{"compound": "gas-phase dissociative electron attachment e⁻ + Ta(CH2SiMe3)Cl4 → TaCl4 + CH2SiMe3⁻", "method": "r²SCAN-D4//ωB97X-D3(BJ)", "remark": "not checked against measurements", "0 K thermochemical threshold energy [eV]": 1.81}
{"compound": "gas-phase dissociative ionization e⁻ + Co(NH2)(iPr-amd) → Co(NH2)⁺ + iPr-amd + 2 e⁻", "system": "iPr-amd: N,N'-diisopropylacetamidinato", "method": "r²SCAN-D4//ωB97X-D3(BJ)", "remark": "not checked against measurements", "0 K thermochemical threshold energy [eV]": 11.15}
{"compound": "gas-phase dissociative electron attachment e⁻ + ScCl2(NMe2) → ScCl(NMe2) + Cl⁻", "method": "PBE0-D3(BJ)//ωB97X-D3(BJ)", "remark": "not checked against measurements", "0 K thermochemical threshold energy [eV]": 1.80}
{"compound": "gas-phase dissociative ionization e⁻ + Pt(CO)2(PMe3) → Pt(CO)(PMe3) + CO⁺ + 2 e⁻", "method": "PBE0-D3(BJ)//ωB97X-D3(BJ)", "remark": "not checked against measurements", "0 K thermochemical threshold energy [eV]": 15.12}
{"compound": "gas-phase dissociative ionization e⁻ + Pt(OH)(hfac) → Pt(OH)⁺ + hfac + 2 e⁻", "system": "hfac: hexafluoroacetylacetonato", "method": "r²SCAN-D4//ωB97X-D3(BJ)", "remark": "not checked against measurements", "0 K thermochemical threshold energy [eV]": 13.02}
{"compound": "the gas-phase dissociative electron attachment e⁻ + Co(CO)2(NO)(NCMe) → Co(CO)2(NCMe)⁻ + NO", "system": "NCMe: acetonitrile", "method": "B2GP-PLYP-D3(BJ)//ωB97X-D3(BJ)", "remark": "not checked against measurements; the double hybrid and the other functionals disagree", "0 K thermochemical threshold energy [eV]": -2.70}
{"compound": "the gas-phase dissociative electron attachment e⁻ + Cr(C2Me2)(CO)4 → Cr(CO)4⁻ + MeC≡CMe", "system": "C2Me2: 2-butyne", "method": "B2GP-PLYP-D3(BJ)//ωB97X-D3(BJ)", "remark": "not checked against measurements; spin-contaminated", "0 K thermochemical threshold energy [eV]": 0.48}
{"compound": "gas-phase dissociative electron attachment e⁻ + CrO2(OEt)2 → CrO2(OEt) + OEt⁻", "method": "B2GP-PLYP-D3(BJ)//ωB97X-D3(BJ)", "remark": "not checked against measurements; the double hybrid and the other functionals disagree; spin-contaminated", "0 K thermochemical threshold energy [eV]": 4.22}
{"compound": "gas-phase ion-pair formation e⁻ + Pt(OH)(acac) → Pt(acac)⁺ + OH⁻ + e⁻", "system": "acac: acetylacetonato", "method": "ωB97M-V//ωB97X-D3(BJ)", "remark": "not checked against measurements", "0 K thermochemical threshold energy [eV]": 8.90}
{"compound": "gas-phase ion-pair formation e⁻ + NiH(dmamp) → NiH⁻ + dmamp⁺ (rearranged) + e⁻", "system": "dmamp: 1-dimethylamino-2-methyl-2-propoxo", "method": "PBE0-D3(BJ)//ωB97X-D3(BJ)", "remark": "not checked against measurements; a ground state's spin is unsure", "0 K thermochemical threshold energy [eV]": 7.91}
{"compound": "the gas-phase dissociative ionization e⁻ + TaCl2Br3 → TaCl2Br2 + Br⁺ + 2 e⁻", "method": "CCSD(T)//ωB97X-D3(BJ)", "remark": "not checked against measurements", "0 K thermochemical threshold energy [eV]": 14.52}
{"compound": "gas-phase dissociative ionization e⁻ + LaEt3 → LaEt2⁺ + C2H5 + 2 e⁻", "method": "PBE0-D3(BJ)//ωB97X-D3(BJ)", "remark": "not checked against measurements", "0 K thermochemical threshold energy [eV]": 7.23}